DFT results

As solute at the Σ19 (116)/[1-10] symmetrical tilt grain boundary of bcc Mo, solute concentration at the boundary of 1 atom/0.61 nm²
functional: DFT (r2SCAN)
remark: this method missed its lab check
segregation energy from a substitutional site in bulk Mo (negative if bound) (most stable site): -1.87 eV